Computed values

r2SCAN predicts that CaInAsO (space group P63mc) has a CBM effective mass of 0.17 m_0.
rVV10 gives SnPt2Se6 (space group C2/m) (remark: doubtful: the gap is so narrow that the bands may be inverted) a CBM effective mass of 0.39 m_0.
LDA predicts that GaAlSe3 (space group Cc) has a CBM effective mass of 0.17 m_0.
vdW-DF2 predicts that Sc₃BiSe₄Te₂ (space group Cm, monoclinic) has a CBM effective mass of 0.87 m_0.